RPBE run on LiCo4PBi2 (space group P4/mmm) finished: mean density of states in a window of roughly ±0.2 eV centred on E_F = 1.079 states/eV per atom